Cu2HgSiSe4 (I-42m, #121), valence-band holes
functional: HSE06 with spin–orbit coupling
thermopower at room temperature for a doping level of 1e+18 cm⁻³: 482 μV K⁻¹
thermopower at room temperature for a doping level of 1e+19 cm⁻³: 294 μV K⁻¹
thermopower at room temperature for a doping level of 1e+20 cm⁻³: 140 μV K⁻¹
thermopower at room temperature for a doping level of 1e+21 cm⁻³: 61 μV K⁻¹

FeTa2S6 (Cm, #8), electrons in the conduction band
functional: HSE06 with spin–orbit coupling
thermopower at room temperature for a doping level of 1e+18 cm⁻³: -682 μV K⁻¹
thermopower at room temperature for a doping level of 1e+19 cm⁻³: -485 μV K⁻¹
thermopower at room temperature for a doping level of 1e+20 cm⁻³: -300 μV K⁻¹
thermopower at room temperature for a doping level of 1e+21 cm⁻³: -146 μV K⁻¹

Na3InCl6 (P-31c, #163), valence-band holes
functional: HSE06 with spin–orbit coupling
remark: The holes are so heavy that they may hop rather than move in bands, which the calculation assumes
thermopower at room temperature for a doping level of 1e+18 cm⁻³: 807 μV K⁻¹
thermopower at room temperature for a doping level of 1e+19 cm⁻³: 608 μV K⁻¹
thermopower at room temperature for a doping level of 1e+20 cm⁻³: 410 μV K⁻¹
thermopower at room temperature for a doping level of 1e+21 cm⁻³: 213 μV K⁻¹

Ba3SnP3 (P21/c), holes
functional: HSE06 with spin–orbit coupling
thermopower at room temperature for a doping level of 1e+21 cm⁻³: 26 μV K⁻¹

SrZnSi (P63/mmc, #194), valence-band holes
functional: r2SCAN with spin–orbit coupling
remark: The undoped crystal's own electrons and holes change the coefficient by 10 μV/K or more up to 10²⁰ per cm³ at 300 K, up to 10²⁰ at 600 K and up to 10²¹ at 900 K, and the second set's often at heavier doping and lower temperature too. Those values, of which some even have their sign reversed, hang on the overlap, and on giving electrons and holes the same relaxation time. r2SCAN can close a real gap. HSE06 gives these bands no gap
thermopower at room temperature for a doping level of 1e+18 cm⁻³: -8 μV K⁻¹
thermopower at room temperature for a doping level of 1e+19 cm⁻³: -8 μV K⁻¹
thermopower at room temperature for a doping level of 1e+20 cm⁻³: -7 μV K⁻¹

AgBSe2 (I-42d, #122), electrons in the conduction band
functional: HSE06 with spin–orbit coupling
thermopower at room temperature for a doping level of 1e+18 cm⁻³: -368 μV K⁻¹
thermopower at room temperature for a doping level of 1e+19 cm⁻³: -184 μV K⁻¹
thermopower at room temperature for a doping level of 1e+20 cm⁻³: -66 μV K⁻¹

33R-SiC, valence-band holes
functional: r2SCAN with spin–orbit coupling
thermopower at room temperature for a doping level of 1e+20 cm⁻³: 217 μV K⁻¹
thermopower at room temperature for a doping level of 1e+21 cm⁻³: 70 μV K⁻¹

Ba2TeSe3 (Immm), holes
functional: r2SCAN with spin–orbit coupling
remark: The undoped crystal's own electrons and holes change the coefficient by 10 μV/K or more up to 10²¹ per cm³ at 300 K, up to 10²¹ at 600 K and up to 10²¹ at 900 K, and the second set's often at heavier doping and lower temperature too. Those values, of which some even have their sign reversed, hang on the overlap, and on giving electrons and holes the same relaxation time. r2SCAN can close a real gap. HSE06 gives these bands no gap
thermopower at room temperature for a doping level of 1e+18 cm⁻³: -1 μV K⁻¹
thermopower at room temperature for a doping level of 1e+19 cm⁻³: -1 μV K⁻¹
thermopower at room temperature for a doping level of 1e+21 cm⁻³: -4 μV K⁻¹

CaAgScF6 (P42nm, #102), electrons in the conduction band
functional: r2SCAN with spin–orbit coupling
thermopower at room temperature for a doping level of 1e+21 cm⁻³: -20 μV K⁻¹

NbNiB2 (Pnma), electrons
functional: r2SCAN with spin–orbit coupling
remark: The undoped crystal's own electrons and holes change the coefficient by 10 μV/K or more up to 10²¹ per cm³ at 300 K, up to 10²¹ at 600 K and up to 10²¹ at 900 K, and the second set's often at heavier doping and lower temperature too. Those values hang on the overlap, and on giving electrons and holes the same relaxation time. r2SCAN can close a real gap
thermopower at room temperature for a doping level of 1e+20 cm⁻³: -2 μV K⁻¹
thermopower at room temperature for a doping level of 1e+21 cm⁻³: -5 μV K⁻¹

CaTe2O5 (P21/c, #14), valence-band holes
functional: r2SCAN with spin–orbit coupling
remark: The holes are so heavy that they may hop rather than move in bands, which the calculation assumes
thermopower at room temperature for a doping level of 1e+21 cm⁻³: 109 μV K⁻¹

NdTeCl (P4/nmm, #129), valence-band holes
functional: HSE06
thermopower at room temperature for a doping level of 1e+21 cm⁻³: 19 μV K⁻¹

TlBe2F5 (C2/c, #15), electrons in the conduction band
functional: r2SCAN with spin–orbit coupling
thermopower at room temperature for a doping level of 1e+21 cm⁻³: -23 μV K⁻¹

CdC6O4Cl2·3H2O (C2/c), electrons
functional: r2SCAN with spin–orbit coupling
remark: The undoped crystal's own electrons and holes change the coefficient by 10 μV/K or more up to 10¹⁸ per cm³ at 900 K, and the second set's often at heavier doping and lower temperature too. Those values hang on the gap, and on giving electrons and holes the same relaxation time. r2SCAN usually makes a gap too narrow. HSE06 gives these bands a gap of 2.11 eV; The electrons are so heavy that they may hop rather than move in bands, which the calculation assumes
thermopower at room temperature for a doping level of 1e+21 cm⁻³: -97 μV K⁻¹

MgSe2O5 (Pbcn, #60), electrons in the conduction band
functional: HSE06 with spin–orbit coupling
thermopower at room temperature for a doping level of 1e+21 cm⁻³: -28 μV K⁻¹

TaPtS5 (Cmcm, #63), valence-band holes
functional: HSE06 with spin–orbit coupling
thermopower at room temperature for a doping level of 1e+21 cm⁻³: 8 μV K⁻¹